| Formula | Space group | Functional | Remark | Bulk modulus K [GPa] |
|---|---|---|---|---|
| Ga1 In2 Zr1 | No. 139 | PET-OMAD-S (machine-learned potential) | - | 90 |
| Pb2Hg4Se3S3 | P1 | PBEsol | doubtful: it relaxed to a cell whose proportions differ from the given one's by over 8% | 26 |